Relaxed structures from a DFT study of the aqueous equilibrium [Ba(H2O)9]²⁺ ⇌ [Ba(OH)(H2O)7]⁺ + H2O + H⁺

They can include metastable forms and fragments. Learned potentials proposed many of the starting structures.

A dissolved species (1 Ba, 18 H and 9 O atoms, charge +2, singlet), relaxed in B3LYP-D4 in a continuum of water:
28
pbc="F F F"
Ba 0.01 0.038 -0.038
O -2.357 -1.415 0.566
O -0.103 0.231 2.795
O 2.656 0.305 1.002
O -2.042 1.842 0.796
O -1.434 1.163 -2.209
O 1.94 -0.044 -2.121
O 0.942 2.717 -0.008
O 1.063 -2.472 0.783
O -0.551 -1.941 -2.015
H 1.833 2.978 -0.288
H -1.336 -2.506 -1.953
H -2.935 -1.161 1.301
H 2.735 0.511 -2.111
H -2.148 2.053 1.736
H 1.432 -2.618 1.668
H 0.587 -0.168 3.347
H -1.281 0.879 -3.123
H 3.168 -0.476 1.261
H 0.378 3.472 -0.236
H -0.927 0.083 3.285
H 2.88 0.977 1.664
H 0.604 -3.298 0.568
H 0.146 -2.523 -2.355
H -2.948 1.759 0.459
H -1.628 2.111 -2.272
H -2.383 -2.384 0.554
H 1.698 -0.115 -3.057

A dissolved species (1 Ba, 20 H and 10 O atoms, charge +2, singlet), relaxed in B3LYP-D4 in a continuum of water:
31
pbc="F F F"
Ba -0.098 0.026 0.161
O -2.557 0.08 -1.261
O 1.484 2.556 0.211
O -1.839 1.932 1.274
O 0.97 -2.552 0.957
O 1.228 -0.306 -2.533
O 2.777 0.106 0.465
O -0.247 -2.413 -1.558
O -2 -1.573 1.484
O 0.559 0.504 2.858
O -0.082 2.068 -2.016
H -2.594 0.528 -2.121
H -3.09 -0.721 -1.378
H 1.356 3.3 0.818
H 1.061 2.819 -0.63
H -1.541 2.665 1.833
H -2.594 2.286 0.778
H 0.551 -3.089 1.648
H 1.923 -2.651 1.107
H 0.856 -1.211 -2.53
H 2.188 -0.416 -2.611
H 2.788 1.074 0.34
H 3.404 -0.243 -0.185
H 0.163 -2.94 -0.846
H -0.997 -2.934 -1.882
H -2.84 -1.204 1.798
H -1.748 -2.223 2.158
H 1.426 0.261 3.218
H -0.064 0.348 3.585
H 0.336 1.419 -2.614
H -0.776 2.504 -2.531

A dissolved species (1 Ba, 16 H and 8 O atoms, charge +2, singlet), relaxed in B3LYP-D4 in a continuum of water:
25
pbc="F F F"
Ba 0.022 0.013 -0.001
O 2.066 -0.209 -1.906
O -0.611 -0.901 2.576
O -1.18 0.724 -2.436
O 0.869 2.647 -0.512
O -2.129 -1.749 -0.409
O 2.226 0.604 1.633
O -1.999 1.667 1.01
O 1.097 -2.58 0.056
H 2.368 0.497 -2.498
H -2.133 0.723 -2.62
H 3.08 0.916 1.295
H -1.37 -0.619 3.109
H -2.166 2.575 0.715
H 0.645 -3.347 0.439
H 0.411 3.249 -1.118
H -2.817 -1.646 -1.084
H -0.76 0.565 -3.295
H 2.378 -1.032 -2.313
H -2.548 -2.262 0.3
H 2.441 0.115 2.443
H -0.355 -1.762 2.94
H -2.847 1.36 1.368
H 1.27 3.225 0.156
H 2.043 -2.774 0.151

A dissolved species (1 Ba, 14 H and 7 O atoms, charge +2, singlet), relaxed in B3LYP-D4 in a continuum of water:
22
pbc="F F F"
Ba 0.073 0.026 -0.025
O 2.822 0.363 0.091
O 0.825 -2.631 -0.226
O 0.78 0.536 2.612
O 0.815 1.233 -2.41
O -1.811 -0.704 -1.934
O -1.268 2.418 0.37
O -1.98 -1.086 1.488
H 0.159 0.578 3.355
H -1.679 -0.73 -2.894
H 0.214 1.443 -3.142
H 1.692 -3.011 -0.014
H -1.727 2.943 -0.304
H 3.436 0.306 -0.658
H -2.927 -0.897 1.392
H 3.363 0.172 0.874
H -1.603 2.747 1.219
H 0.233 -3.393 -0.33
H -2.592 -1.255 -1.771
H 1.567 1.835 -2.523
H 1.549 1.054 2.897
H -1.94 -1.946 1.936

A dissolved species with 12 outer waters (1 Ba, 42 H and 21 O atoms, charge +2, singlet), relaxed in B3LYP-D4 in a continuum of water:
64
pbc="F F F"
Ba 0.339 0.308 -0.035
O -1.357 -1.881 1.029
O -0.233 0.73 2.716
O 2.881 1.289 0.793
O -2.382 1.336 -0.068
O 0.35 2.088 -2.289
O 2.358 -0.476 -1.819
O 0.489 3.197 0.625
O 1.851 -1.925 1.126
O -1.135 -1.089 -2.09
H 1.27 3.526 0.153
H -2.049 -1.203 -1.75
H -1.241 -1.916 2.004
H 3.168 -0.812 -1.392
H -2.603 1.59 0.862
H 1.867 -2.113 2.089
H 0.468 1.27 3.139
H 0.085 1.617 -3.106
H 3.561 0.587 0.794
H -0.273 3.578 0.126
H -0.354 -0.094 3.243
H 2.849 1.665 1.692
H 1.415 -2.709 0.719
H -0.807 -1.994 -2.3
H -2.964 0.577 -0.282
H -0.332 2.771 -2.13
H -0.896 -2.678 0.684
H 2.252 -0.96 -2.665
O 0.141 -3.443 -2.79
H -0.311 -4.087 -3.356
H 0.756 -2.941 -3.38
O -0.312 0.237 -4.291
H -0.789 -0.238 -3.561
H -0.957 0.351 -5.005
O 0.292 -3.843 -0.089
H 0.289 -3.778 -1.074
H 0.327 -4.789 0.119
O 4.245 -1.096 0.203
H 3.463 -1.56 0.599
H 5.023 -1.625 0.428
O -0.728 -1.751 3.746
H -1.259 -1.946 4.532
H 0.165 -2.137 3.907
O 1.647 -1.681 -4.218
H 2.2 -1.815 -5.002
H 0.987 -0.983 -4.453
O 1.73 2.644 3.066
H 1.23 3.081 2.343
H 1.876 3.325 3.739
O 1.882 -2.565 3.858
H 2.449 -2.037 4.443
H 2.121 -3.489 4.039
O -1.58 3.745 -1.091
H -2.214 4.493 -1.181
H -2.097 2.952 -0.825
O -2.592 2.085 2.552
H -1.748 1.6 2.733
H -3.262 1.644 3.096
O -3.444 -1.194 -0.549
H -2.859 -1.575 0.153
H -4.263 -1.71 -0.547
O -3.267 5.925 -1.362
H -3.914 5.827 -2.079
H -3.806 6.095 -0.572

A dissolved species with 12 outer waters (1 Ba, 42 H and 21 O atoms, charge +2, singlet), relaxed in B3LYP-D4 in a continuum of water:
64
pbc="F F F"
Ba -0.002 0.685 0.029
O -1.907 -1.34 0.736
O 0.199 -0.077 2.848
O 2.472 1.818 1.082
O -2.043 2.218 1.239
O -1.833 1.589 -2.064
O 1.903 0.804 -2.167
O 0.376 3.443 -0.762
O 1.776 -1.557 0.48
O -0.392 -1.244 -2.135
H 1.32 3.587 -0.98
H -1.198 -1.8 -2.058
H -2.638 -1.101 1.354
H 2.46 1.603 -2.052
H -2.081 2.013 2.196
H 1.26 -2.237 0.962
H 1.031 0.113 3.349
H -1.352 1.433 -2.91
H 3.073 1.092 1.381
H 0.15 4.15 -0.139
H 0.133 -1.055 2.83
H 2.377 2.402 1.851
H 2.005 -1.914 -0.412
H 0.382 -1.837 -2.2
H -2.947 1.985 0.915
H -1.98 2.547 -2.02
H -2.334 -1.764 -0.043
H 1.389 0.939 -2.988
O -4.119 0.136 -1.946
H -4.722 0.347 -2.675
H -3.314 0.7 -2.085
O -0.088 -2.785 2.11
H -0.36 -3.62 2.516
H -0.868 -2.444 1.602
O 3.787 -0.437 1.851
H 3.133 -0.978 1.333
H 4.672 -0.719 1.576
O -0.203 0.653 -4.055
H -0.318 -0.192 -3.553
H -0.371 0.449 -4.986
O 4.571 -3.248 -3.105
H 5.37 -3.023 -2.602
H 4.789 -3.015 -4.022
O -2.897 -2.269 -1.656
H -3.468 -1.487 -1.866
H -3.412 -3.062 -1.863
O -2.033 1.077 3.802
H -1.168 0.635 3.588
H -1.98 1.366 4.724
O -3.834 -0.505 2.522
H -4.32 -1.132 3.076
H -3.27 0.031 3.134
O 2.563 0.38 4.165
H 2.68 -0.217 4.919
H 3.143 0.021 3.454
O -4.593 1.324 0.552
H -4.489 0.617 1.224
H -4.52 0.869 -0.316
O 3.123 3.103 -1.219
H 3.108 2.702 -0.315
H 3.957 3.589 -1.298
O 2.314 -1.97 -2.141
H 3.128 -2.39 -2.503
H 2.409 -1 -2.265

A dissolved species with 12 outer waters (1 Ba, 40 H and 20 O atoms, charge +2, singlet), relaxed in B3LYP-D4 in a continuum of water:
61
pbc="F F F"
Ba -0.533 0.854 0.902
O 1.532 0.398 -1.051
O -1.07 -0.266 3.48
O -1.819 1.43 -1.523
O 0.032 3.517 0.221
O -2.635 -0.981 0.287
O 1.932 1.299 2.285
O -2.723 2.25 2
O 0.618 -1.779 0.959
H 1.815 1.051 -1.734
H -1.92 0.621 -2.066
H 2.551 0.613 1.949
H -1.925 -0.07 3.894
H -2.845 3.185 1.778
H 0.258 -2.31 1.705
H 0.005 3.626 -0.755
H -2.571 -1.174 -0.678
H -1.305 2.075 -2.056
H 1.26 -0.411 -1.54
H -2.764 -1.851 0.726
H 1.796 1.114 3.247
H -1.01 -1.253 3.443
H -3.544 1.796 1.684
H 0.946 3.75 0.503
H 1.581 -1.698 1.102
O 2.542 3.808 1.359
H 3.3 3.737 0.76
H 2.432 2.904 1.743
O 3.219 -0.656 0.824
H 2.805 -0.254 0.02
H 4.15 -0.812 0.606
O -4.709 0.699 0.936
H -5.294 0.255 1.569
H -4.047 0.014 0.67
O 1.102 0.779 4.84
H 0.294 0.346 4.476
H 1.561 0.086 5.339
O -2.043 -1.213 -2.396
H -2.497 -1.73 -3.078
H -1.139 -1.61 -2.292
O -0.162 3.396 -2.56
H 0.723 3.038 -2.82
H -0.364 4.107 -3.185
O 0.455 -2.047 -1.796
H 0.952 -2.797 -2.198
H 0.471 -2.185 -0.822
O -3.027 -3.441 1.569
H -3.877 -3.51 2.034
H -3.004 -4.205 0.971
O -0.779 -2.933 3.027
H -0.534 -3.609 3.676
H -1.603 -3.249 2.585
O 1.833 -4.102 -3.016
H 2.783 -4.094 -2.814
H 1.535 -4.983 -2.738
O 2.251 2.222 -2.985
H 3.038 2.763 -2.822
H 2.405 1.771 -3.854
O 2.609 0.95 -5.374
H 3.184 0.172 -5.297
H 1.77 0.599 -5.714

A dissolved species with 12 outer waters (1 Ba, 40 H and 20 O atoms, charge +2, singlet), relaxed in B3LYP-D4 in a continuum of water:
61
pbc="F F F"
Ba -0.073 -0.112 -0.29
O 1.966 -0.285 -2.293
O -0.982 -0.713 2.334
O -1.313 0.968 -2.636
O 1.034 2.552 -0.252
O -2.19 -1.829 -0.819
O 2.077 0.023 1.598
O -2.118 1.837 0.393
O 0.917 -2.714 -0.43
H 2.54 0.508 -2.191
H -2.232 0.616 -2.664
H 2.981 -0.009 1.204
H -1.261 0.14 2.748
H -1.955 2.595 -0.206
H 0.695 -3.309 0.319
H 0.368 3.137 -0.673
H -2.933 -1.377 -1.272
H -0.842 0.618 -3.43
H 2.548 -1.044 -2.059
H -2.54 -2.247 -0.004
H 2.013 -0.722 2.233
H -1.745 -1.329 2.316
H -3.07 1.619 0.279
H 1.106 2.81 0.693
H 1.889 -2.741 -0.546
O 1.306 2.474 2.516
H 1.703 1.587 2.326
H 1.944 2.943 3.074
O -3.848 -0.119 -2.244
H -4.523 -0.343 -2.901
H -4.312 0.382 -1.533
O 0.347 -0.159 -4.506
H 0.736 0.411 -5.186
H 1.039 -0.241 -3.806
O -1.391 1.902 3.061
H -1.724 2.036 2.144
H -0.444 2.156 3.001
O -4.807 1.227 -0.043
H -5.254 0.672 0.616
H -5.381 2.002 -0.152
O -0.002 -4.066 1.826
H 0.483 -3.498 2.472
H 0.205 -4.982 2.062
O 3.581 -2.22 -1.104
H 4.045 -1.501 -0.612
H 4.272 -2.754 -1.522
O 1.162 -2.036 3.269
H 1.277 -2.046 4.231
H 0.333 -1.518 3.096
O -1.162 3.509 -1.644
H -1.444 4.269 -2.174
H -1.248 2.709 -2.218
O -2.528 -2.928 1.724
H -3.231 -3.436 2.155
H -1.709 -3.474 1.802
O 4.432 0.048 0.192
H 4.203 0.801 -0.406
H 5.292 0.26 0.584
O 3.379 1.945 -1.472
H 2.576 2.329 -1.037
H 3.813 2.668 -1.947
